Calculated properties

[r2SCAN with semicore states] amorphous InZnO_x (In/Zn = 1/1), O atom (bonded to 1 In and 3 Zn at 1.89 to 2.14 Å), defect-free, quenched sample 7 (remark: such values missed their lab check; a learned potential made the glass): ¹⁷O quadrupolar coupling constant C_Q = -2.37 MHz
[LAK on r2SCAN geometries] amorphous InGaO_x (In/Ga = 2/1), O atom (bonded to 3 In and 1 Ga; 3.97 Å from the defect) at an O vacancy holding two H (charge 0; as two H on metals; the missing O was bonded to 2 In and 1 Ga; nearest metals Ga at 1.9 Å, In at 2.0 Å, In at 2.1 Å, In at 3.4 Å and In at 3.8 Å) (remark: such values missed their lab check; a learned potential made the glass; the structure isn't a minimum in HSE06; includes a lasting rearrangement of the glass): ¹⁷O quadrupolar coupling constant C_Q = -2.38 MHz
[r²SCAN] amorphous In-Ga oxide (In:Ga = 1:2), O atom (bonded to 2 In and 2 Ga; 3.01 Å from the defect) at an O vacancy holding one H (charge +1; as H on metal; the missing O was bonded to 3 Ga; nearest metals Ga at 1.9 Å, Ga at 2.3 Å, Ga at 2.7 Å, Ga at 2.9 Å and Ga at 2.9 Å) (remark: such values missed their lab check; a learned potential made the glass): ¹⁷O quadrupolar coupling constant C_Q = 3.98 MHz, asymmetry parameter η of the electric field gradient tensor = 0.47
[r2SCAN with semicore states] amorphous GaZnO_x (Ga/Zn = 1/5), O atom (bonded to 1 Ga and 2 Zn at 1.79 to 1.90 Å), defect-free, quenched sample 4 (remark: such values missed their lab check; a learned potential made the glass): ¹⁷O quadrupolar coupling constant C_Q = 5.15 MHz
[LAK on r2SCAN geometries] amorphous GaZnO_x (Ga/Zn = 2/1), O atom (bonded to 3 Ga; 3.41 Å from the defect) at interstitial H (charge -1; as a hydroxyl; nearest metals Ga at 2.4 Å, Zn at 2.5 Å, Ga at 2.7 Å, Zn at 2.8 Å and Ga at 2.9 Å) (remark: such values missed their lab check; a learned potential made the glass; metals trap two of the electrons; includes a lasting rearrangement of the glass): ¹⁷O quadrupolar coupling constant C_Q = 4.80 MHz
[r²SCAN] amorphous mixed oxide of indium, gallium and zinc in the atomic proportions 3:1:1, O atom (bonded to 3 In and 1 Ga; 3.84 Å from the defect) at interstitial H (charge -1; as H on metal; nearest metals Zn at 1.9 Å, In at 1.9 Å, In at 2.1 Å, In at 3.1 Å and In at 3.2 Å) (remark: such values missed their lab check; a learned potential made the glass; usually not the lowest form at this charge; includes a lasting rearrangement of the glass): ¹⁷O quadrupolar coupling constant C_Q = 2.67 MHz, asymmetry parameter η of the electric field gradient tensor = 0.32
[LAK on r2SCAN geometries] amorphous InGaO_x (In/Ga = 1/5), O atom (bonded to 3 Ga; 3.85 Å from the defect) at an O vacancy (charge +2; the missing O was bonded to 3 Ga; nearest metals Ga at 1.9 Å, Ga at 1.9 Å, Ga at 2.0 Å, Ga at 3.5 Å and Ga at 3.6 Å) (remark: such values missed their lab check; a learned potential made the glass): ¹⁷O quadrupolar coupling constant C_Q = 4.41 MHz
[HSE06 on r2SCAN geometries] amorphous In-Ga-Zn oxide (In:Ga:Zn = 1:2:1), O atom (bonded to 1 In and 2 Ga; 3.78 Å from the defect) at an O vacancy with two H 2.2 and 4.7 Å away (charge +2; as one H on metal and a hydroxyl; the missing O was bonded to 2 In, 1 Ga and 1 Zn; the metals nearest to the vacant site are Zn at 2.0 Å, Ga at 2.1 Å, In at 2.5 Å, In at 2.9 Å and Ga at 3.2 Å) (remark: such values missed their lab check; a learned potential made the glass): ¹⁷O quadrupolar coupling constant C_Q = 5.77 MHz
[LAK on r2SCAN geometries] amorphous mixed oxide of indium, gallium and zinc in the atomic proportions 1:4:1, O atom (bonded to 3 Ga and 1 Zn; 2.60 Å from the defect) at interstitial H (charge -1; as H on metal; nearest metals Ga at 1.6 Å, Zn at 1.8 Å, Ga at 2.8 Å, Ga at 2.9 Å and In at 3.1 Å) (remark: such values missed their lab check; a learned potential made the glass; usually not the lowest form at this charge; includes a lasting rearrangement of the glass): ¹⁷O quadrupolar coupling constant C_Q = -2.28 MHz
[HSE06 on r2SCAN geometries] amorphous mixed oxide of indium, gallium and zinc in the atomic proportions 3:2:1, O atom (bonded to 2 Ga and 1 Zn; 2.97 Å from the defect) at interstitial H (charge -1; as H on metal; nearest metals Zn at 1.8 Å, In at 1.9 Å, Ga at 2.6 Å, Ga at 3.0 Å and In at 3.0 Å) (remark: such values missed their lab check; a learned potential made the glass; usually not the lowest form at this charge): ¹⁷O quadrupolar coupling constant C_Q = 5.78 MHz
[r²SCAN] amorphous mixed oxide of indium, gallium and zinc in the atomic proportions 2:1:3, O atom (bonded to 2 In and 2 Zn; 3.07 Å from the defect) at an O vacancy holding two H (charge +2; as one H on metal and a hydroxyl; the missing O was bonded to 1 Ga and 3 Zn; nearest metals Zn at 1.9 Å, Zn at 2.0 Å, Zn at 2.3 Å, Ga at 3.1 Å and Zn at 3.4 Å) (remark: such values missed their lab check; a learned potential made the glass): ¹⁷O quadrupolar coupling constant C_Q = 2.89 MHz, asymmetry parameter η of the electric field gradient tensor = 0.54
[r2SCAN with semicore states] amorphous In-Zn oxide (In:Zn = 5:1), O atom (bonded to 4 In at 2.11 to 2.35 Å), defect-free, quenched sample 3 (remark: such values missed their lab check; a learned potential made the glass): ¹⁷O quadrupolar coupling constant C_Q = 2.76 MHz
[r2SCAN with semicore states] amorphous mixed oxide of indium, gallium and zinc in the atomic proportions 2:3:1, O atom (bonded to 3 In and 1 Ga at 2.11 to 2.22 Å), defect-free, quenched sample 3 (remark: such values missed their lab check; a learned potential made the glass; the sign means little, as η is near 1): ¹⁷O quadrupolar coupling constant C_Q = -2.28 MHz
[HSE06 on r2SCAN geometries] amorphous GaZnO_x (Ga/Zn = 5/1), O atom (bonded to 2 Ga and 1 Zn; 2.79 Å from the defect) at an O vacancy holding one H (charge -1; as H on metal; the missing O was bonded to 3 Ga; nearest metals Ga at 1.8 Å, Ga at 1.8 Å, Ga at 2.5 Å, Ga at 3.4 Å and Ga at 3.7 Å) (remark: such values missed their lab check; a learned potential made the glass; metals trap two of the electrons): ¹⁷O quadrupolar coupling constant C_Q = 6.09 MHz
[r2SCAN with semicore states] amorphous InGaO_x (In/Ga = 1/1), O atom (bonded to 2 In and 2 Ga at 1.89 to 2.29 Å) (the higher in coupling of 2 such), defect-free, quenched sample 8 (remark: such values missed their lab check; a learned potential made the glass): ¹⁷O quadrupolar coupling constant C_Q = 2.80 MHz
[LAK on r2SCAN geometries] amorphous InZnO_x (In/Zn = 1/3), O atom (bonded to 3 In; to 3 In and 1 Zn without the defect; 3.10 Å from the defect) at interstitial H (charge +1; as a hydroxyl; nearest metals Zn at 2.3 Å, In at 2.5 Å, In at 2.5 Å, In at 2.7 Å and In at 2.8 Å) (remark: such values missed their lab check; a learned potential made the glass): ¹⁷O quadrupolar coupling constant C_Q = 4.46 MHz
[r²SCAN] amorphous InZnO_x (In/Zn = 1/2), O atom (bonded to 2 In and 2 Zn; 3.68 Å from the defect) at interstitial H (charge +1; as a hydroxyl; nearest metals Zn at 2.3 Å, Zn at 2.4 Å, In at 2.5 Å, Zn at 2.5 Å and Zn at 2.6 Å) (remark: such values missed their lab check; a learned potential made the glass): ¹⁷O quadrupolar coupling constant C_Q = 2.92 MHz, asymmetry parameter η of the electric field gradient tensor = 0.65
[HSE06 on r2SCAN geometries] amorphous mixed oxide of indium, gallium and zinc in the atomic proportions 5:1:6, O atom (of a hydroxyl; neighbours Zn at 2.01 Å (which has 4 O), In at 2.21 Å (6 O), In at 2.22 Å (6 O); H at 0.984 Å; 0.98 Å from the defect) at interstitial H (charge +1; as a hydroxyl; nearest metals Zn at 2.4 Å, Ga at 2.5 Å, In at 2.7 Å, In at 2.7 Å and In at 3.0 Å) (remark: such values missed their lab check; a learned potential made the glass; includes a lasting rearrangement of the glass): ¹⁷O quadrupolar coupling constant C_Q = -5.22 MHz, asymmetry parameter η of the electric field gradient tensor = 0.11
[LAK on r2SCAN geometries] amorphous-phase Ga₂O₃, O atom (bonded to 3 Ga; 1.53 Å from the defect) at interstitial H (charge -1; as a hydroxyl; nearest metals Ga at 2.4 Å, Ga at 2.4 Å, Ga at 2.6 Å, Ga at 2.6 Å and Ga at 2.6 Å) (remark: such values missed their lab check; a learned potential made the glass; metals trap two of the electrons; includes a lasting rearrangement of the glass): ¹⁷O quadrupolar coupling constant C_Q = 3.68 MHz
[LAK on r2SCAN geometries] amorphous InZnO_x (In/Zn = 2/1), O atom (bonded to 3 In; 3.03 Å from the defect) at an O vacancy (charge +2; the missing O was bonded to 2 In and 1 Zn; nearest metals In at 2.1 Å, Zn at 2.4 Å, In at 3.0 Å, Zn at 3.0 Å and In at 3.2 Å) (remark: such values missed their lab check; a learned potential made the glass; includes a lasting rearrangement of the glass): ¹⁷O quadrupolar coupling constant C_Q = 4.20 MHz
[LAK on r2SCAN geometries] amorphous mixed oxide of indium, gallium and zinc in the atomic proportions 2:1:2, O atom (bonded to 2 In and 1 Ga at 1.85 to 2.16 Å), defect-free, quenched sample 6 (remark: such values missed their lab check; a learned potential made the glass): ¹⁷O quadrupolar coupling constant C_Q = 4.18 MHz
[HSE06 on r2SCAN geometries] amorphous-phase In₂O₃, O atom (bonded to 4 In; 2.79 Å from the defect) at interstitial H (charge -1; as H on metal; nearest metals In at 2.0 Å, In at 2.1 Å, In at 2.4 Å, In at 2.8 Å and In at 3.3 Å) (remark: such values missed their lab check; a learned potential made the glass; usually not the lowest form at this charge): ¹⁷O quadrupolar coupling constant C_Q = 1.59 MHz
[r²SCAN] amorphous In-Ga-Zn oxide (In:Ga:Zn = 5:1:3), O atom (bonded to 3 In and 1 Zn; 3.83 Å from the defect) at interstitial H (charge +1; as a hydroxyl; nearest metals Zn at 2.4 Å, Zn at 2.5 Å, Zn at 2.5 Å, In at 2.6 Å and In at 2.7 Å) (remark: such values missed their lab check; a learned potential made the glass; the structure isn't a minimum in HSE06; includes a lasting rearrangement of the glass): ¹⁷O quadrupolar coupling constant C_Q = 1.14 MHz, asymmetry parameter η of the electric field gradient tensor = 0.55
[r²SCAN] amorphous GaZnO_x (Ga/Zn = 1/1), O atom (bonded to 2 Ga and 1 Zn; 3.64 Å from the defect) at an O vacancy (charge 0; the missing O was bonded to 2 Ga and 1 Zn; nearest metals Ga at 1.5 Å, Ga at 1.7 Å, Ga at 3.5 Å, Ga at 3.6 Å and Zn at 3.6 Å) (remark: such values missed their lab check; a learned potential made the glass; includes a lasting rearrangement of the glass): ¹⁷O quadrupolar coupling constant C_Q = 5.42 MHz, asymmetry parameter η of the electric field gradient tensor = 0.45
[LAK on r2SCAN geometries] amorphous InGaZnO4 (cooled at 270 K/ps), O atom (bonded to 3 In and 1 Zn; 3.85 Å from the defect) at an O vacancy with one H 4.6 Å away (charge +1; as H on metal; the missing O was bonded to 1 In and 3 Zn; the metals nearest to the vacant site are Zn at 1.9 Å, Zn at 2.3 Å, In at 2.6 Å, Zn at 2.9 Å and Ga at 3.2 Å) (remark: such values missed their lab check; a learned potential made the glass; includes a lasting rearrangement of the glass): ¹⁷O quadrupolar coupling constant C_Q = 1.42 MHz